DFT results

r²SCAN predicts that an O vacancy holding one H in amorphous Ga-Sn oxide (Ga:Sn = 1:1) (remark: a learned potential made the glass; not checked against measurements) has a standard deviation over sites of the reaction energy per H of filling the vacancy from H2 gas (charge 0 when empty and +1 when filled, Fermi level at the conduction band minimum) of 0.51 eV and a standard deviation over sites of the reaction energy per H of filling the vacancy from H2 gas (charge +2 when empty and +1 when filled, Fermi level at the conduction band minimum) of 0.64 eV. r²SCAN ΔSCF on r²SCAN+rVV10 geometries predicts that a C atom (bonded to 3 H and C; one of 2 alike) of intact adsorbed acetylacetone (enol) on clean (111) facet of bixbyite-structured In2O3 (areal coverage of 0.56 per square nanometer) (remark: at best metastable, as a reacted form is lower) has a core-level C 1s binding energy (from the vacuum level of the adsorbate-free surface, calibrated to one measured line) of 289.67 eV. harmonic transition-state theory on r²SCAN+rVV10//rev-vdW-DF2 gives the SiHCl3* → SiHCl2* + Cl* step on Si-terminated CoSi2(111) at an N,N'-diisopropylacetamidinate (iPr-amd) precoverage of 1.3 nm⁻² (1.49 nm² cell, iPr-amd: N,N'-diisopropylacetamidinate) (remark: the same calculation in rev-vdW-DF2 missed its lab check on clean surfaces' barriers) a log10 of the forward rate constant in s⁻¹ (200 °C) of 2.1, a log10 of the forward rate constant in s⁻¹ (300 °C) of 3.8, a log10 of the forward rate constant in s⁻¹ (400 °C) of 5.0, a log10 of the backward rate constant in s⁻¹ (300 °C, per site at unit coverages) of -6.7 and a log10 of the reaction probability per collision from the gas (300 °C, if the layer doesn't block it) of -9.0. DD-PBE0 on HSE06 geometries predicts that a F-on-O substitution neighboring a Nb-on-Zr substitution in m-zirconium oxide (charge 0, spin 1, on the O site with 3 Zr at a mean 2.09 Å, about C1 symmetry, nucleus: F with 2 Zr at 2.15 to 2.26 Å and 1 Nb at 2.22 Å, part of the defect, 2.22 Å from the atom with the most spin) has an isotropic ¹⁹F hyperfine coupling a of -0.99 MHz, an axial ¹⁹F hyperfine coupling b (A∥ = a + 2b) of 10.4 MHz and a net spin on the atom (in its Voronoi cell) of 0.057 electrons. transition-state theory on HSE06-D3(BJ)//r²SCAN+rVV10 gives the reaction Ga(C2H5)2* → GaC2H5* + H* + C2H4(g) (β-hydride elimination; the group's β H atom goes to a surface As atom that is two bonds from its site) at a threefold atom at the trench's edge and the dimer atom that it bears (Ga-H and As-Ga(C2H5)2) on otherwise clean GaAs(001)-β2(2×4) (2.55 nm² cell) (remark: not checked against measurements) a log10 of the rate constant of crossing the barrier in s⁻¹ (from the start of the path, 400 °C) of -4.3, a log10 of the rate constant of crossing the barrier in s⁻¹ (from the start of the path, 550 °C) of -1.1 and a log10 of the rate constant of crossing the barrier in s⁻¹ (from the start of the path, 700 °C) of 1.1. PBEsol on HSE06 geometries gives an As-on-In substitution in indium(III) phosphide (charge +1, spin 1/2, about Td symmetry, nucleus: P with 1 As at 2.47 Å and 3 In at 2.60 Å, with the most spin, mean of 4 alike) (remark: the isotropic part lacks core polarization; in a test radical the isotropic part was over 25% off the all-electron value) an isotropic ³¹P hyperfine coupling a of 199 MHz and an axial ³¹P hyperfine coupling b (A∥ = a + 2b) of 46.9 MHz. detailed balance with unit sticking on optB88-vdW//rev-vdW-DF2 gives AlH2(dmap) adsorbed on Al-terminated NiAl(100) (dmap: 1-dimethylamino-2-propoxide) (remark: the same calculation in rev-vdW-DF2 missed its lab check on binding energies) a log10 of the desorption rate constant in s⁻¹ (200 °C) of -15.1, a log10 of the desorption rate constant in s⁻¹ (300 °C) of -9.2 and a log10 of the desorption rate constant in s⁻¹ (400 °C) of -5.1. r²SCAN with half a core hole predicts that an O atom (neighbours In at 2.08 Å (which has 4 O), In at 2.20 Å (5 O), In at 2.22 Å (5 O), In at 2.23 Å (5 O); 2.3 Å from the defect) at an O vacancy (charge 0; the missing O was bonded to 3 In; nearest metals In at 1.7 Å, In at 1.9 Å, In at 2.3 Å, In at 3.1 Å and Ga at 3.3 Å) in amorphous In-Ga-Zn oxide (In:Ga:Zn = 2:1:1) (1 eV broadening, energy scale calibrated to ZnO's measured peak) (remark: not checked against measurements; a learned potential made the glass) has a peak cross-section of the O K-edge absorption (1st of 3 peaks) of 1.05 Mb, a peak cross-section of the O K-edge absorption (2nd of 3 peaks) of 0.98 Mb and a peak cross-section of the O K-edge absorption (3rd of 3 peaks) of 0.44 Mb. r²SCAN ΔSCF on r²SCAN+rVV10 geometries gives a Cl atom (bonded to Mo, and to Ti of the surface; one of 3 alike) of intact adsorbed MoOCl4 on clean (100) surface of TiN (areal coverage of 0.86 per square nanometer) (remark: its lab check passed, but had no case like this; partly dissociated, with a bond stretched by over 18%; may be in another magnetic state; may include a change of magnetic state) a core-level Cl 2p3/2 binding energy (from the Fermi level, calibrated to one measured line) of 198.29 eV. harmonic transition-state theory on rev-vdW-DF2 gives the reaction MoO2Br2* + Si* → MoO2Br* + SiBr* on Si-terminated Mo5Si3(110) (remark: this method missed its lab check on barriers) a log10 of the forward rate constant in s⁻¹ (200 °C, per site at unit coverages) of 2.9, a log10 of the forward rate constant in s⁻¹ (300 °C, per site at unit coverages) of 4.7, a log10 of the forward rate constant in s⁻¹ (400 °C, per site at unit coverages) of 6.0 and a log10 of the backward rate constant in s⁻¹ (300 °C, per site at unit coverages) of -0.4. rev-vdW-DF2 on r²SCAN+rVV10 geometries predicts that one H2O molecule in non-crystalline GeO2 (lowest-energy interstitial site of one cell, centre 2.5 Å from the nearest pristine host atom, shortest contact with the host H···O 2.04 Å) (remark: not checked against measurements; a learned potential made the glass) has a solution energy (from the free gas, negative if bound) of -1.21 eV. RPBE predicts that Ni2Si [Pnma] (Co2Si-type structure, axes b < a < c, in shear on (010) along [100], other stresses relaxed) (remark: not checked against measurements) has an engineering shear strain at the peak stress of 17.5 %. HISS gives near-interface oxygen vacancy in a-Hf0.5Zr0.5O2/a-SiO2 (at a depth of 1.2 Å in amorphous Hf0.5Zr0.5O2 from interface 1) (remark: one site in one model; shallow levels aren't counted; a nearby site is lower; a lower state of another sort isn't counted; a lower structure may be missing) a stable charge with the Fermi level at the VBM of amorphous Hf0.5Zr0.5O2 of 2 e and a stable charge with the Fermi level at the CBM of amorphous Hf0.5Zr0.5O2 of 0.00 e. PBEsol on HSE06 geometries predicts that a La-on-Hf substitution neighboring an Y-on-Hf substitution in monoclinic hafnium dioxide [P21/c] (charge -1, spin 1/2, about C1 symmetry, nucleus: Hf with 7 O at 2.01 to 2.33 Å, 2.06 Å from the atom with the most spin) (remark: this charge is never the stable one) has a net spin on the atom (in its Voronoi cell) of -0.010 electrons. r²SCAN predicts that Zn diffusing by the vacancy mechanism in hexagonal titanium silicocarbide [P63/mmc] (occupying the Si lattice site, associated with a missing Si atom) (remark: this method missed its lab check; diffusion in real samples may be far faster) has an activation energy of diffusion with equilibrium vacancies (against bulk Si) of 2.89 eV. harmonic transition-state theory on rev-vdW-DF2 predicts that the reaction Cu(hfac)(cod)* → Cu(cyclo[CH2CH2CHCHCH2CHCHCH])(hfac)* + H* on Al-terminated θ-CuAl2(001) precovered with 3.8 C2H5 per nm² (1.83 nm² cell, cod: 1,5-cyclooctadiene, hfac: hexafluoroacetylacetonate) (remark: this method missed its lab check on clean surfaces' barriers; the layer rearranges into a higher form than its reference, and a lower one may exist; an adsorbed state may be short-lived; it may split as it lands; the surface itself rearranges; may be too fast, as any rise to the separated fragments isn't counted) has a log10 of the forward rate constant in s⁻¹ (200 °C) of 0.0, a log10 of the forward rate constant in s⁻¹ (300 °C) of 2.4 and a log10 of the forward rate constant in s⁻¹ (400 °C) of 4.0. PBE0-D3(BJ)//ωB97X-D3(BJ) gives the gas-phase ion-pair formation e⁻ + Sc(tBu)Cl2 → ScCl2⁻ + tBu⁺ + e⁻ (remark: not checked against measurements) a thermochemical threshold energy at 0 K of 7.86 eV. PBEsol ΔSCF on r²SCAN+rVV10 geometries predicts that a Si atom (in a molecule with no bond to the surface; bonded to O and 3 C) of intact adsorbed SiMe3(OH) on amorphous SiO2 with 4.1 OH per nm² (coverage 0.69 per nm²) (remark: not checked against measurements; one small patch, and a learned potential made the glass; the surface is metastable, as it has a lower form) has a core-level Si 2p3/2 binding-energy shift (relative to Si bonded to O and 3 C in gaseous SiMe3(OH)) of -0.34 eV. HSE06 on r²SCAN geometries predicts that an O atom (bonded to 4 In; 3.61 Å from the defect) at interstitial H (charge -1; as a hydroxyl; nearest metals In at 2.4 Å, In at 2.7 Å, In at 2.8 Å, In at 2.8 Å and Zn at 3.2 Å) in amorphous indium zinc oxide with an atomic In:Zn ratio of 5:1 (remark: such values missed their lab check; a learned potential made the glass; it may ionize in a larger cell; metals trap two of the electrons, and in HSE06 such forms are almost never as stable as charge +1; includes a lasting rearrangement of the glass) has a quadrupole coupling C_Q of ¹⁷O of -3.87 MHz. PBE0-D3(BJ)//ωB97X-D3(BJ) gives the gas-phase formation of MoO2(NH2)2 and HBr from MoO2(NH2)Br and NH3 by protonolysis (remark: the same calculation in ωB97M-V missed its lab check on activation energies; the saddle lies below the separated products) an activation enthalpy at 298 K (from separated reactants, singlet path) of 44.3 kJ/mol. ωB97X-D3(BJ) predicts that the insertion RuF5(g) + SiF2(g) → Ru(SiF3)F4(g) (remark: a species has a lower, rearranged form) has a reaction entropy at 298 K and 1 bar of -166.2 J/(mol K) and a zero-point contribution to the reaction enthalpy of 8.4 kJ/mol. TASK on r²SCAN geometries predicts that the F-43m GaSb host with germanium incorporated at 3.12% of the gallium lattice positions (5.5×10²⁰ cm⁻³) (non-SOC calculation, ordered array of charge-neutral dopants, undoped r2SCAN+rVV10 cell parameters) (remark: not checked against measurements) has a number of free electrons per dopant of 1. PBE0-D3(BJ)//ωB97X-D3(BJ) gives the gas-phase dissociation Ti(OMe)4(NHMe2) → Ti(OMe)4 + HNMe2 (remark: not checked against measurements) a bond dissociation energy at 0 K of 0.55 eV. r²SCAN+rVV10 gives a free-standing wurtzite (P6_3mc) ZnO(0001) slab with 6 cation layers ((2×2) surface cell of 36 Å², Cl⁻ added to the positive face and H⁺ to the negative face, 3 of each) (remark: not checked against measurements) a change from the bulk in the spacing between cation layers 1 and 2 (counted from the polarization's positive face) of 3.7 %, a change from the bulk in the spacing between cation layers 2 and 3 (counted from the polarization's positive face) of 1.7 %, a change from the bulk in the spacing between cation layers 3 and 4 (counted from the polarization's positive face) of 1.6 %, a change from the bulk in the spacing between cation layers 4 and 5 (counted from the polarization's positive face) of 1.6 % and a change from the bulk in the spacing between cation layers 5 and 6 (counted from the polarization's positive face) of 1.9 %.